Simulation summary

BaPtCd (Pnma) was studied in r2SCAN, where its heat of formation equals -0.71 eV/atom.
In the lab, NbN (phase not stated) shows a cohesive energy of 7.51 eV per atom. In the lab, NbN (δ, cubic, B1 (rock-salt), Fm-3m) shows a density of 8.47 g/cm³ (calculated from X-ray lattice constants). NbN (P-6m2) was studied in r2SCAN, where its density equals 8.23 g/cm3, its cohesive energy equals 6.82 eV/atom and its DOS at the Fermi level equals 0.293 per eV per atom.
ThFeNi₂Pt₂ (Cm) was studied in r2SCAN, where its density equals 13.74 g/cm3, its energy above the convex hull of competing phases equals 183 meV/atom, its cohesive energy equals 5.75 eV/atom and its DOS at the Fermi level equals 0.48 per eV per atom.
Ga₂HfTe₄ (R3̄m) was studied in r2SCAN, where its density equals 6.13 g/cm3 and its energy above the convex hull of competing phases equals 7 meV/atom.
Pt₅Cu₄Sb (P1̄) was studied in r2SCAN, from the Fermi surface, where its ⟨ω_p⟩ equals 5.28 eV.
Within PBE, Mn₃WO₆ (R3) is found to have a density of 6.43 g/cm3, an energy above the convex hull of competing phases of 62 meV/atom and a cohesive energy of 5.57 eV/atom.
K₂Ni₃F₁₂ (P4̄m2) was studied in r2SCAN+U (remark: the magnetic order is undecided), where its magnetic moment equals 0.17 Bohr magnetons per atom.
Within PBE, TiFeH₆ (F4̄3m) is found to have a heat of formation of -0.14 eV/atom.
Ti₂NbAl (Fm3̄m) was studied in r2SCAN (remark: the magnetic order is undecided), where its largest site-resolved magnetic moment equals 0.20 μB, its μ_0M equals 0.00 T, its magnitude of the spin polarization at the Fermi level equals 0.0 % and its E(lowest non-FM order) − E(FM) equals 0.0 meV per magnetic atom.
CsLi₅O₃ (Pmma) was studied in PBE, where its V/N equals 13.6 Å³ per atom.
When Ag2FeGeSe4 (phase not stated) is measured, the formation enthalpy is -228.7 kJ/mol (298 K, first of two phase regions, EMF of galvanic cells). Ag₂FeGeSe₄ (Pc) was studied in r2SCAN, where its heat of formation equals -0.28 eV/atom.
TiVH (P4/nmm) was studied in r2SCAN, where its largest site-resolved magnetic moment equals 0.98 μB, its μ_0M equals 0.00 T, its magnitude of the spin polarization at the Fermi level equals 0.0 % and its E(lowest non-FM order) − E(FM) equals -24 meV per magnetic atom.